Simulation summary

At the rMGGAC level, CrS2 in R3m, no. 160 shows an electron effective mass of 1.30 m_e. At the r2SCAN meta-GGA level, Na2GaBO4 in I-4, no. 82 shows an electron effective mass of 0.45 m_e. At the DFT (PBEsol) level, CuAgHPS4 in P1, no. 1 (remark: doubtful: two programs disagree under PBEsol) shows an electron effective mass of 0.34 m_e. According to r2SCAN meta-GGA, a freestanding sheet of ZrSn2S5Se in Cm, no. 8 (1L) has an electron effective mass of 1.15 m_e. According to r2SCAN+rVV10, HgPb2Br4 in C2/m, no. 12 has an electron effective mass of 0.22 m_e. At the SCAN+rVV10 level, Ba2Sr2PbGeS8 in Pm (remark: doubtful) shows an electron effective mass of 0.67 m_e. At the mBJ level, YSnSbO6 in P-31m, no. 162 shows an electron effective mass of 0.71 m_e. At the HISS level, Rb2PdH4 in I4/mmm, no. 139 shows an electron effective mass of 0.87 m_e. At the r2SCAN meta-GGA level, AlInV2O8 in C2/m, no. 12 (remark: doubtful) shows an electron effective mass of 4.85 m_e. According to r2SCAN+rVV10, a sheet of AgCrO3F in C2/m (2 layers) has an electron effective mass of 2.67 m_e. According to rev-vdW-DF2, monoclinic GaTe has an electron effective mass of 0.13 m_e. According to r2SCAN+D3(BJ), MgHgS2 in R-3m, no. 166 has an electron effective mass of 0.30 m_e. According to r2SCAN meta-GGA, CuInSnTe2Se2 in P1 has an electron effective mass of 0.10 m_e. According to r2SCAN meta-GGA, LaY2In3Se6 in C2/m (remark: doubtful) has an electron effective mass of 0.85 m_e. At the DFT-LDA level, Rb2KTa3O9 in P3m1, no. 156 shows an electron effective mass of 0.37 m_e. At the r2SCAN meta-GGA level, TiPtO4 in I41md shows an electron effective mass of 0.96 m_e. According to HSE06+D3(BJ), a freestanding sheet of USb2O6 in C2/m, no. 12 (1L) (remark: doubtful) has an electron effective mass of 5.52 m_e. At the DFT (PBEsol) level, Ba2InGaO5 in Cm, no. 8 shows an electron effective mass of 0.32 m_e. According to r2SCAN+D3(BJ)-ATM, a freestanding sheet of Y2O2BrI in P4mm, no. 99 (thickness of 2 layers) has an electron effective mass of 2.54 m_e. According to rev-vdW-DF2, HfSeHBr in R3m, no. 160 has an electron effective mass of 0.61 m_e. At the DFT (PBEsol) level, KRbReBr6 in F-43m (remark: not the ground state; doubtful) shows an electron effective mass of 1.10 m_e. At the PBEsol+U level, Fe2HfF8 in I-42m, no. 121 shows an electron effective mass of 1.72 m_e. According to DFT (PBEsol), Zn3CdGe4N8 in P1, no. 1 has an electron effective mass of 0.17 m_e. According to BLYP, NaMg2AlS4 in I-42m has an electron effective mass of 0.28 m_e. At the PBEsol+D3(BJ) level, In2Ga2SSe3 in Pm, no. 6 shows an electron effective mass of 0.14 m_e. At the optB86b-vdW level, MgGa2Te4 in I-42m shows an electron effective mass of 0.10 m_e. At the r2SCAN+D3(BJ)-ATM level, HfGeO4 in I4_1/amd, no. 141 shows an electron effective mass of 0.47 m_e. According to r2SCAN meta-GGA, Y2ScIn3Se6 in C2/m, no. 12 (remark: doubtful) has an electron effective mass of 0.82 m_e. At the r2SCAN+D3(BJ) level, BiSbSe2Te in R3m shows an electron effective mass of 0.13 m_e. According to DFT (PBEsol), MgSc2SnO6 in P-3m1, no. 164 has an electron effective mass of 0.54 m_e. According to r2SCAN meta-GGA, Mo2SeTe3 in P2/m has an electron effective mass of 0.58 m_e. At the DFT-LDA level, a freestanding sheet of KSnFI2 in P2_1/m, no. 11 (thickness of 2 layers) (remark: doubtful) shows an electron effective mass of 0.44 m_e.